Computed values

O-Mo(NMe2)3* on amorphous Al$_{2}$O$_{3}$ (7.2 OH nm⁻²) formed from Mo(NMe2)4 and O-H* by HNMe2 elimination, H2 adsorbed, 1.11 nm² cell / r²SCAN+rVV10 (remark: its electronic state is in doubt; one patch of a glass that a learned potential made; the precursor's own reaction is doubtful; the slab has a lower form) / adsorption-induced change in cell dipole moment, positive with the positive end outward 0.06 e Å / ZPE correction to E$_{ads}$ 0.09 eV / harmonic adsorption entropy at 250 °C and 1 bar -92 J/(mol K)